Computed values

crystal; functional; remark; thermochemical threshold energy at 0 K [eV]
electron-impact cracking of SiFBrI gas to SiFI⁺ + Br + 2e⁻; B2GP-PLYP-D3(BJ)//ωB97X-D3(BJ); not checked against measurements; 11.51